First-principles data

* TiRu on a β-Ga₂O₃(010) substrate: r2SCAN with HSE06 band edges (remark: this method failed its lab check) n-SBH 0.07 eV, p-SBH 4.12 eV
* interface of NaNbO₃ with NaSbO₃ on NaNbO₃(001): a dielectric-dependent hybrid with spin–orbit coupling (remark: this method failed a lab check: barrier for electrons) conduction band step from NaNbO₃ to NaSbO₃ -0.667 eV
* Ni₃Se₂(101̄1)/ZrSiO₄(110) interface: r2SCAN+rVV10 with HSE06 band edges (remark: this method failed a lab check: a barrier's change between two metals on one substrate) n-SBH 1.85 eV, p-SBH 4.64 eV
* crystalline PtZn on top of a-HfO₂, with 4.5 O/nm² at the interface: DFT (r2SCAN) (remark: a learned potential made the glass) separated-electrode WF 5.555 eV, unrelaxed work of separation 3.076 J/m2
* HfPd on top of a-ZrO₂: DFT (r2SCAN) (remark: a learned potential made the glass) separated-electrode WF 3.688 eV, unrelaxed work of separation 3.544 J/m2
* BaTe₂(100)/AlSb(111)B stack: r2SCAN+rVV10 with HSE06 band edges valence band step from AlSb to BaTe₂ -0.15 eV, conduction band step from AlSb to BaTe₂ -0.62 eV
* TbHg(100) grown on rhombohedral CuAlO₂(011̄2): r2SCAN+rVV10 shortest film–substrate distance 2.25 angstrom, dipole potential step across the interface -0.03 eV
* Zr₃Te(110)/SnO(001) interface: r2SCAN+rVV10 with HSE06 band edges (remark: this method failed a lab check: a barrier's change between two metals on one substrate) n-SBH 0.11 eV, p-SBH 0.13 eV